r²SCAN gives Pb1 Te5 Zn4 (space group P3m1) an enthalpy of formation of -0.53 eV per atom. r²SCAN gives Ac1 Si3 (space group P6_3/mmc) a r2SCAN plasma frequency of 6.01 eV, a r2SCAN square-wire resistivity ρ (w = 8 nm, T = 300 K) of 14.5 μΩ-cm, a phonon-limited resistivity at 77 K from the Ziman formula (r2SCAN) of 3.42 μΩ-cm, a temperature coefficient of resistivity (TCR) due to electron-phonon scattering at 300 K, calculated with r2SCAN of 0.372 % per K, a Drude relaxation time at 300 K (r2SCAN) of 5.7 fs and a resistivity ratio of the least conductive to the most conductive direction at the r2SCAN level of 4.42. PBEsol predicts that Hf2SnC (space group R-3m) has an intrinsic resistivity at 300 K of 22.1 μΩ-cm. r²SCAN predicts that PoO2 (space group Pbcn) has an enthalpy of formation of -1.08 eV per atom. Measurements on PoO2 (Fm-3m) find a formation enthalpy of -60 kcal/mol (298 K). G0W0 with spin-orbit coupling gives Bi(TeO3)F (space group P21) a calculated VBM–CBM gap of 4.66 eV. HSE06 gives orthorhombic thallium(I) fluoride (space group Pbcm) a calculated direct band gap of 3.93 eV. r²SCAN+rVV10, averaged at 300 K gives AgAlS2 (silver aluminium sulfide) (space group R3m) an avg. m_h* of 0.71 m0. r²SCAN gives ordered AgBr0.5Cl0.5 (space group R-3m) a highest hole effective mass in any crystal direction of 0.88 m0, a vertical energy spacing from the valence band edge to the next band below of 0.00 eV, a minimum energy separation to the next conduction band for states near the CBM of 2.96 eV and a smallest energy separation to the next band among states near the valence band maximum of 0.00 eV. r²SCAN predicts that Al1 B4 Li4 Ti1 (space group R-3m) has a volume per atom of 12.9 A^3/atom. r²SCAN predicts that Nb2CAs MAX phase (space group P6_3/mmc) has a r2SCAN plasma frequency of 5.13 eV, a r2SCAN square-wire resistivity ρ (w = 8 nm, T = 300 K) of 25.9 μΩ-cm, a phonon-limited resistivity at 77 K from the Ziman formula (r2SCAN) of 1.85 μΩ-cm, a temperature coefficient of resistivity (TCR) due to electron-phonon scattering at 300 K, calculated with r2SCAN of 0.41 % per K, a Drude relaxation time at 300 K (r2SCAN) of 10.3 fs and a resistivity ratio of the least conductive to the most conductive direction at the r2SCAN level of 1.37. r²SCAN+U gives Ni1 O3 V1 (space group P-1) a magnetization of 0.00 T. r²SCAN, harmonic predicts that Ca2 Cd1 Pd2 (space group Immm) (element: Cd) has a r2SCAN wavenumber of the lowest Γ-point optical phonon (negative when imaginary) of 72 1/cm, a r2SCAN wavenumber of the highest optical mode at Γ excluding the non-analytical term of 204 1/cm, a lowest cell-doubling phonon frequency (r2SCAN, negative if imaginary) of 52 1/cm, a most negative vibrational frequency with the r2SCAN meta-GGA (0 if all frequencies are real) of 0 1/cm, a r²SCAN maximum phonon frequency ω_max of 210 1/cm and a centre of gravity of the r²SCAN vibrational density of states of 123 1/cm. r²SCAN+rVV10, harmonic predicts that LiBF4 (lithium tetrafluoroborate) (space group I4_1/amd) (element: Li) has a r2SCAN wavenumber of the lowest Γ-point optical phonon (negative when imaginary) of 64 1/cm, a r2SCAN wavenumber of the highest optical mode at Γ excluding the non-analytical term of 1094 1/cm, a lowest cell-doubling phonon frequency (r2SCAN, negative if imaginary) of 60 1/cm, a most negative vibrational frequency with the r2SCAN meta-GGA (0 if all frequencies are real) of 0 1/cm, a r²SCAN maximum phonon frequency ω_max of 1218 1/cm and a centre of gravity of the r²SCAN vibrational density of states of 433 1/cm. r²SCAN gives C1 In7 Mo2 (space group P-3m1) a D_calc of 7.91 g/cc, a decomposition energy (negative if stable) of 88 meV atom⁻¹, an atomization energy per atom of 3.54 eV per atom and a D(E_F) of 0.46 per eV per atom. r²SCAN gives Cu1 Nb16 Ti1 (space group P-31m) a volume per atom of 17.6 A^3/atom. HSE06 gives Bi1 Cs1 Ge2 O6 (space group Pm) a calculated VBM–CBM gap of 4.68 eV.